1. hexagonal BeO(112̄0)/cubic VN(100): r2SCAN+rVV10 (remark: an idealized interface; this method failed its lab check) inverse interfacial capacitance density in the optical limit 3.4 m²/F, added EOT (electronic response only) 1.2 Å
2. tetragonal LaOF(100)/ML MoSe₂: r2SCAN+rVV10 (remark: an idealized interface; this method failed its lab check) inverse interfacial capacitance density in the optical limit 6.7 m²/F, added EOT (electronic response only) 2.3 Å
3. cubic Lu₂O₃(110)/cubic Fe(110): r2SCAN+rVV10 (remark: an idealized interface; this method failed its lab check) inverse interfacial capacitance density in the optical limit -0.7 m²/F, added EOT (electronic response only) -0.3 Å
4. zircon-type ZrSiO₄(110)/cubic Fe(110): r2SCAN+rVV10 (remark: an idealized interface; this method failed its lab check) inverse interfacial capacitance density in the optical limit -1.6 m²/F, added EOT (electronic response only) -0.5 Å